DFT results

| Crystal | Case | Method | Remark | Result |
|---|---|---|---|---|
| hydroxylated α-cristobalite SiO₂(101) with 4.9 single silanols per nm² | reaction O-Co(C5H5)* + N2H4 → O-Co(NHNH2)* + CpH (co-reactant's ligand exchange; following O-H* + CoCp2 → O-Co(C5H5)* + CpH; the grafted Co is bonded to one O and one OH of the surface), 1.63 nm² cell | rev-vdW-DF2//r2SCAN+rVV10 | not checked against measurements; its electronic state is in doubt; the reference surface isn't in its lowest form | E_ads of the unreacted molecule (negative = bound) -1.63 eV; energy change from the separated reactants to the separated products, at the energetically preferred site found 1.38 eV; product-complex energy relative to the separated reactants (products adsorbed, not yet desorbed) -0.96 eV |
| Ge(100)-(2×1), with one H on each dimer atom | reaction Ge-H* + InMe3 → Ge-Me* + InHMe2 (ligand's swap with surface hydrogen), 1.28 nm² cell | RPBE//r2SCAN+rVV10 | not checked against measurements | E_ads of the unreacted molecule (negative = bound) 0.34 eV; reaction energy ΔE, separated reactants → separated products 0.01 eV; product-complex energy relative to the separated reactants (products adsorbed, not yet desorbed) 0.56 eV; desorption energy E_des (gaseous product) -0.55 eV |
| Si(001)-(2×1):H surface with SB steps of the rebonded type, bare only at the reaction site | reaction SiH2Br2(g) → SiH2Br* + Br* (dissociative adsorption) at two neighbouring rebonded atoms at a step's foot (bare Si and bare Si), 4.73 nm² cell | r2SCAN+rVV10 | not checked against measurements | E_ads of the unreacted molecule (negative = bound) -0.39 eV; energy of reaction, from isolated reactants to product -2.69 eV |